{"compound": "FeCoNi3", "space_group": "Cmcm, #63", "method": "MACE-MPA-0 (machine-learned potential)", "bulk modulus [GPa]": 203}
{"compound": "AuInSn", "space_group": "F-43m, #216", "system": "neutral antisite In on the Au sublattice (In_Au), 24-atom cell, from the pure elements", "method": "PBEsol", "formation energy [eV]": 1.12}
{"compound": "TiRh2Si", "space_group": "I4/mmm, #139", "system": "(100) surface, 7.8 Å film", "method": "r2SCAN", "work function [eV]": 4.25}
{"compound": "TaMo3", "space_group": "Fm-3m, #225", "method": "r2SCAN", "volume [Å³/atom]": 16.1}